Calculations on Sn4TiS4Se6 (space group P3m1, no. 156) (+2.25% (0001) biaxial strain, out-of-plane dimension fixed) with HSE06+D3(BJ) yield a theoretical smallest direct gap of 1.044 eV, an E_strain of 11.51 meV atom⁻¹ and an average in-plane stress (tensile positive) of 3.422 GPa.